Q: What does r2SCAN give for a neutral vacant Sc site (site 2 of 4) in scandium aluminum nitride (Sc7AlN8) in Pmmm, #47 (32-atom cell)?
A: The mean outward shift of the defect site's first shell of neighbours is 0.148 Å and the largest shift of a host atom is 0.168 Å.

Q: What does r2SCAN give for a neutral Ga-on-Zn antisite defect in intermetallic YZnGa2 in P4/mmm, #123 (32-atom cell)?
A: The mean outward shift of the defect site's first shell of neighbours is 0.023 Å and the largest shift of a host atom is 0.047 Å.

Q: What does r2SCAN give for a neutral Mo vacancy (next to 6 Mo, 3 Ni and 3 Ru) in Mo3Ru2Ni in P-6m2 (54-atom cell)?
A: The mean outward shift of the defect site's first shell of neighbours is -0.048 Å and the largest shift of a host atom is 0.075 Å.

Task: estimate the r2SCAN result for a neutral vacant N site (site 4 of 6) in scandium gallium aluminum nitride (Sc3GaAl2N6) in Pm, #6 (24-atom cell).
Answer: mean outward shift of the defect site's first shell of neighbours 0.032 Å and largest shift of a host atom 0.273 Å

Q: What does HSE06 give for a neutral Al-on-Sb antisite defect (site 2 of 3) in GaAl5As3Sb3 in Pm, #6 (48-atom cell)?
A: The mean outward shift of the defect site's first shell of neighbours is -0.073 Å and the largest shift of a host atom is 0.396 Å.

Task: estimate the PBEsol result for a neutral Mg vacancy in MgZnGa6 in P4/mmm (32-atom cell).
Answer: mean outward shift of the defect site's first shell of neighbours -0.096 Å and largest shift of a host atom 0.163 Å

Q: What does r²SCAN+D3(BJ) give for a neutral Sn-on-S antisite defect (site 2 of 5) in Hf2Sn2S5Se3 in Pm, #6 (24-atom cell) (remark: doubtful: the cells may differ in a second way, such as a distortion that only some of them made, so their differences needn't come from the stated change)?
A: The mean outward shift of the defect site's first shell of neighbours is 0.051 Å and the largest shift of a host atom is 1.214 Å.

Q: What does r2SCAN give for a neutral vacant Ga site (9-fold site) in intermetallic CoGa5 in I4/mcm, #140 (24-atom cell)?
A: The mean outward shift of the defect site's first shell of neighbours is -0.143 Å and the largest shift of a host atom is 1.239 Å.

Task: estimate the r2SCAN result for a neutral Au-on-Zn antisite defect (11-fold site) in intermetallic Au2Zn3Sn2 in P63/mmc, #194 (42-atom cell).
Answer: mean outward shift of the defect site's first shell of neighbours 0.012 Å and largest shift of a host atom 0.226 Å

Task: estimate the r2SCAN result for a neutral La-on-Al antisite defect (site 1 of 4) in intermetallic SrLa3Al8 in Cm, #8 (36-atom cell).
Answer: mean outward shift of the defect site's first shell of neighbours 0.156 Å and largest shift of a host atom 0.161 Å

Task: estimate the r2SCAN result for a neutral vacant Ge site (next to 3 Ge and 1 Si) in Ge2Si in P-3m1, #164 (24-atom cell).
Answer: mean outward shift of the defect site's first shell of neighbours -0.165 Å and largest shift of a host atom 0.170 Å

Task: estimate the r2SCAN result for a neutral vacant Ge site in A15 V3Ge in Pm-3n, #223 (32-atom cell).
Answer: mean outward shift of the defect site's first shell of neighbours 0.005 Å and largest shift of a host atom 0.021 Å

Task: estimate the r2SCAN result for a neutral Pd-on-Sn antisite defect in intermetallic Pd13Sn2 in P-1, #2 (30-atom cell).
Answer: mean outward shift of the defect site's first shell of neighbours -0.007 Å and largest shift of a host atom 0.025 Å

Q: What does r2SCAN give for a neutral Mo vacancy (site 3 of 3) in W2Mo3AlN6 in P3m1 (48-atom cell)?
A: The mean outward shift of the defect site's first shell of neighbours is 0.052 Å and the largest shift of a host atom is 0.166 Å.

Task: estimate the r2SCAN result for a neutral In vacancy (site 1 of 3) in PtIn6 in P4/mmm (28-atom cell).
Answer: mean outward shift of the defect site's first shell of neighbours -0.080 Å and largest shift of a host atom 0.186 Å

Q: What does PBEsol give for a neutral Ga-on-Al antisite defect (site 3 of 3) in gallium aluminum arsenide (GaAl5As6) in Pmm2, #25 (24-atom cell)?
A: The mean outward shift of the defect site's first shell of neighbours is -0.002 Å and the largest shift of a host atom is 0.005 Å.